- near-interface O vacancy in a-Al2O3/β-Ga2O3(-201), d_int = 0.7 Å (in a-Al2O3, from interface #2): DFT-HSE06 (remark: one site in one model; a metastable level; a lower structure may be missing; this method missed its lab check) (+2/+1) defect level above EV of β-Ga2O3 3.85 eV